1. bare Ru(0001), one impact of a neutral 75 eV Ar atom, incident along the normal, on a line that passes 0.77 Å from Ru at the top and 1.30 Å from Ru 2.0 Å below the top, slab at 0 K, depths below the host's highest atom, negative above it: r²SCAN molecular dynamics (remark: one trajectory, not a mean) gain in potential energy (at 19.6 fs) 32.72 eV, gain in potential energy (at 25 fs) 21.11 eV, gain in potential energy (at 42.8 fs) 21.49 eV, gain in potential energy (at 59.3 fs) 29.00 eV, gain in potential energy (at 74.7 fs) 27.07 eV, gain in potential energy (at 89.9 fs) 38.95 eV
2. fluorinated rutile GeO2(110), with 5.6 terminal F and 5.6 bridging F per nm², recoil ejection of GeF from the surface, single trajectory, E_recoil = 18.0 eV, GeF with its bridging ligands kicked collectively along the outward normal, 4 Ge–O + 1 Ge–F + 1 F–Ge bonds to the surface, Ge depth 1.96 Å below the top atom, cell area 1.07 nm², 0 K: r²SCAN molecular dynamics gain in potential energy (at 101.33 fs) 12.14 eV
3. rearranged form of amorphous HfO2 with F, then modified (added HF: 5.0 per nm²), recoil ejection of H from the surface, T = 0 K, cell area A = 1.19 nm², E_recoil = 6.498 eV, outward and ⊥ surface, H bound to 1 surface F, height −2.36 Å relative to the topmost atom, single trajectory: r²SCAN molecular dynamics (remark: a learned potential made the glass) gain in potential energy (at 1.56 fs) 0.85 eV, gain in potential energy (at 3.36 fs) 3.12 eV, gain in potential energy (at 5.95 fs) 5.26 eV, gain in potential energy (at 10.57 fs) 6.03 eV, gain in potential energy (at 17.32 fs) 6.07 eV, gain in potential energy (at 26.3 fs) 5.82 eV
4. β-Si3N4(0001) with surface densities of 6.0 nm⁻² for OH and 6.0 nm⁻² for NH, one impact of a neutral 50 eV Ar atom, incidence along the normal, b = 0.96 Å to O at height 1.2 Å above the top and b = 1.84 Å to H at height 1.1 Å above the top, aimed 0.1 Å from the highest Si atom, slab at 0 K, depths referenced to the host's highest atom, positive below, negative above: r²SCAN molecular dynamics (remark: one trajectory, not a mean) gain in potential energy (at 39.1 fs) 25.59 eV, gain in potential energy (at 73.5 fs) 27.51 eV, gain in potential energy (at 89.3 fs) 23.52 eV, gain in potential energy (at 104.4 fs) 21.40 eV, gain in potential energy (at 134.1 fs) 18.83 eV, gain in potential energy (at 174.9 fs) 18.19 eV
5. (101) face of α-cristobalite SiO2 carrying 2.4 OTMS and 2.4 OH per nm², recoil ejection of OH from the surface, single trajectory, recoil energy 7.402 eV, whole OH group kicked along the outward surface normal, 1 O–Si bond to the surface, group's O atom 4.38 Å below the topmost atom, 1.63 nm² cell, 0 K: r²SCAN molecular dynamics gain in potential energy (at 87.02 fs) 6.60 eV, gain in potential energy (at 109.52 fs) 6.61 eV, gain in potential energy (at 130.52 fs) 6.46 eV, gain in potential energy (at 153.02 fs) 6.32 eV, gain in potential energy (at 175.52 fs) 6.26 eV, gain in potential energy (at 198.02 fs) 6.38 eV
6. pristine Mo(110) after an uptake of 14.3 N atoms nm⁻², recoil ejection of N from the surface, PKA: outermost N with 2 N–Mo bonds to the surface, E_PKA = 8.372 eV, direction: outward normal, cell: 0.84 nm², temperature: 0 K, one trajectory: r²SCAN molecular dynamics gain in potential energy (at 68.85 fs) 6.90 eV
7. Si(100)-(2×1), with one Br on each dimer atom, one impact of a neutral 75 eV Ar atom, incident along the normal, aimed at a point 0.1 Å from the highest Si atom, on a line that passes 0.77 Å from Br 2.1 Å above the top and 0.10 Å from Si at the top, slab at 0 K, depths below the host's highest atom, negative above it: r²SCAN molecular dynamics (remark: the total energy wasn't well conserved; one trajectory, not a mean) gain in potential energy (at 335.4 fs) 33.15 eV, gain in potential energy (at 671.4 fs) 24.48 eV
8. GaN(0001), with H on three in four of the top Ga atoms, recoil ejection of H from the surface, kick along the outward normal to the H atom, which has 1 H-Ga bond to the surface and is outermost, 1.05 nm² cell at 0 K, one trajectory after a recoil of 3.63 eV: r²SCAN molecular dynamics gain in potential energy (at 2.15 fs) 1.04 eV, gain in potential energy (at 4.93 fs) 2.37 eV, gain in potential energy (at 9.04 fs) 3.06 eV, gain in potential energy (at 13.83 fs) 3.31 eV
9. 4H-SiC(0001), with one H on each top Si atom, recoil ejection of SiH from the surface, kick along the outward normal to the group SiH as a whole, which has 3 Si-C bonds to the surface and whose Si lies 1.49 Å below the highest atom, 0.98 nm² cell at 0 K, one trajectory after a recoil of 13.21 eV: r²SCAN molecular dynamics gain in potential energy (at 5.9 fs) 2.01 eV, gain in potential energy (at 12.59 fs) 5.74 eV, gain in potential energy (at 21.03 fs) 9.34 eV, gain in potential energy (at 34.53 fs) 11.04 eV, gain in potential energy (at 54.03 fs) 10.90 eV, gain in potential energy (at 76.53 fs) 11.05 eV
10. pristine W(110) after an uptake of 1.2 F atoms nm⁻², recoil ejection of WF from the surface, single trajectory, E_recoil = 11.43 eV, whole-group kick of WF (shared ligands counted) outward along the surface normal, 10 W-W + 1 F-W anchoring bonds, W depth 1.62 Å below the highest atom, 0.85 nm² cell at 0 K: r²SCAN molecular dynamics gain in potential energy (at 173.58 fs) 9.77 eV, gain in potential energy (at 229.16 fs) 9.87 eV
11. pristine aluminum (100) surface, one impact of a neutral 25 eV Ar atom, θi = 0° from the normal, aim point 0.1 Å off the topmost Al, impact parameter b = 0.10 Å (top Al) and 1.90 Å (Al, 2.1 Å deep), T_slab = 0 K, depth = 0 at the topmost host atom, positive downward: r²SCAN molecular dynamics (remark: one trajectory, not a mean) gain in potential energy (at 311.4 fs) 5.35 eV
12. bare TiN(100), one impact of a neutral 25 eV Ar atom, incident along the normal, on a line that passes 1.08 Å from N at the top and 1.12 Å from Ti 0.2 Å below the top, slab at 0 K, depths below the host's highest atom, negative above it: r²SCAN molecular dynamics (remark: one trajectory, not a mean) gain in potential energy (at 199.2 fs) 10.61 eV, gain in potential energy (at 282.6 fs) 7.42 eV
13. hydroxylated m-ZrO2(001) (7.5 bridging OH nm⁻²), recoil ejection of H from the surface, 6.695 eV H recoil perpendicular to and away from the surface, outermost site, 1 H–O surface bond, cell area 1.07 nm², 0 K, one run: r²SCAN molecular dynamics gain in potential energy (at 1.56 fs) 1.52 eV, gain in potential energy (at 3.48 fs) 3.68 eV, gain in potential energy (at 6.55 fs) 4.96 eV, gain in potential energy (at 11.37 fs) 5.14 eV, gain in potential energy (at 16.3 fs) 5.20 eV
14. pristine platinum (111) surface, recoil ejection of Pt from the surface, 0.80 nm² cell at 0 K, one run after an energy transfer of 7.781 eV knocks the outermost Pt outward along the normal, initially 9 Pt–Pt bonds to the surface: r²SCAN molecular dynamics gain in potential energy (at 21.26 fs) 0.60 eV, gain in potential energy (at 38.55 fs) 1.44 eV, gain in potential energy (at 61.22 fs) 2.72 eV, gain in potential energy (at 82.81 fs) 3.93 eV, gain in potential energy (at 114.23 fs) 5.30 eV, gain in potential energy (at 150.23 fs) 6.25 eV
15. initially bare amorphous InGaZnO4, then modified (added HF: 6.0 per nm²), recoil ejection of F from the surface, kick along the outward normal to the F atom, which has 1 F-Zn and 1 F-In bonds to the surface and lies 0.38 Å below the highest atom, 1.16 nm² cell at 0 K, one trajectory after a recoil of 6.129 eV: r²SCAN molecular dynamics (remark: the fragment may still share charge with the slab where its flight was stopped; a learned potential made the glass) gain in potential energy (at 6.98 fs) 0.78 eV, gain in potential energy (at 14.68 fs) 1.94 eV, gain in potential energy (at 21.92 fs) 2.74 eV, gain in potential energy (at 30.92 fs) 3.46 eV, gain in potential energy (at 41.42 fs) 3.93 eV, gain in potential energy (at 53.42 fs) 4.11 eV
16. initially bare GaAs(110), then modified (added Cl: 1.5 per nm²), recoil ejection of AsCl from the surface, kick along the outward normal to the group AsCl as a whole, which has 3 As-Ga bonds to the surface and whose As lies 1.99 Å below the highest atom, 1.35 nm² cell at 0 K, one trajectory after a recoil of 6.19 eV: r²SCAN molecular dynamics gain in potential energy (at 201.25 fs) 4.62 eV, gain in potential energy (at 277.16 fs) 4.36 eV
17. two-dimensional WSe2 monolayer, one impact of a neutral 25 eV Xe atom, normal-incidence trajectory aimed 0.1 Å off the highest W, 1.84 Å from one top-layer Se and 1.87 Å from another, slab at 0 K, depths from the highest host atom, positive downward: r²SCAN molecular dynamics (remark: one trajectory, not a mean) gain in potential energy (at 318.3 fs) 11.90 eV, gain in potential energy (at 360.3 fs) 13.31 eV
18. pristine Cu(111) after an uptake of 13.7 O atoms nm⁻², recoil ejection of Cu from the surface, one trajectory following a 7.974 eV push of Cu directly away from the surface along its normal, 4 Cu-Cu and 2 Cu-O bonds holding it, 0.93 Å beneath the uppermost atom, 0.66 nm² cell at 0 K: r²SCAN molecular dynamics gain in potential energy (at 10.49 fs) 0.75 eV, gain in potential energy (at 22.53 fs) 1.45 eV, gain in potential energy (at 35.57 fs) 2.66 eV, gain in potential energy (at 47.34 fs) 3.29 eV, gain in potential energy (at 62.7 fs) 3.65 eV, gain in potential energy (at 79.8 fs) 4.40 eV
19. hydroxylated α-Al2O3(1-102), with 4.1 terminal OH and 4.1 bridging OH per nm², recoil ejection of Al(OH) from the surface, 20.88 eV of recoil energy imparted along the outward normal to the entire Al(OH) moiety, attached via 5 Al–O bonds with its Al lying 2.26 Å beneath the topmost atom, 1.22 nm² simulation cell, 0 K, single run: r²SCAN molecular dynamics gain in potential energy (at 5.63 fs) 1.33 eV, gain in potential energy (at 11.48 fs) 3.86 eV, gain in potential energy (at 17.89 fs) 6.64 eV, gain in potential energy (at 25.24 fs) 9.27 eV, gain in potential energy (at 32.32 fs) 11.04 eV, gain in potential energy (at 42.82 fs) 12.24 eV
20. pristine (100) facet of MgO, one impact of a neutral 50 eV Ar atom, incident along the normal, aimed at a point 0.1 Å from the highest Mg atom, on a line that passes 0.10 Å from Mg at the top and 0.09 Å from O 2.1 Å below the top, slab at 0 K, depths below the host's highest atom, negative above it: r²SCAN molecular dynamics (remark: one trajectory, not a mean) gain in potential energy (at 242.7 fs) 13.22 eV, gain in potential energy (at 325.7 fs) 11.61 eV
21. adsorbate-free buckled-dimer Ge(100)-p(2×2) surface, one impact of a neutral 25 eV Ar atom, θi = 0° from the normal, aim point 0.1 Å off the topmost Ge, impact parameter b = 0.10 Å (top Ge) and 1.87 Å (Ge, 1.6 Å deep), T_slab = 0 K, depth = 0 at the topmost host atom, positive downward: r²SCAN molecular dynamics (remark: one trajectory, not a mean) gain in potential energy (at 54.9 fs) 2.32 eV, gain in potential energy (at 74.8 fs) 10.32 eV, gain in potential energy (at 116.4 fs) 10.24 eV, gain in potential energy (at 494.4 fs) 10.36 eV
22. bare wurtzite ZnO(10-10), recoil ejection of O from the surface, O sitting 0.99 Å below the top atom, 4-fold coordinated to substrate Zn, one run after a 8.016 eV kick straight out along the normal, lateral cell area 1.34 nm², 0 K: r²SCAN molecular dynamics gain in potential energy (at 5.56 fs) 0.65 eV, gain in potential energy (at 11.4 fs) 1.41 eV, gain in potential energy (at 16.59 fs) 2.46 eV, gain in potential energy (at 23.8 fs) 4.40 eV, gain in potential energy (at 33.14 fs) 5.58 eV, gain in potential energy (at 42.72 fs) 6.06 eV